LaLuO3 (Pnma), +2% biaxial strain in the (001) plane by r²SCAN -> static dielectric constant 33; vs lab value: unstrained LaLuO3 (perovskite, Pnma): static permittivity = 22 (single crystal)
yttrium silicide YSi2 (P6/mmm, #191), +0.8% [0001] uniaxial strain by GGA-PBEsol (remark: without LO-TO splitting) -> highest Γ-point phonon frequency 419 cm⁻¹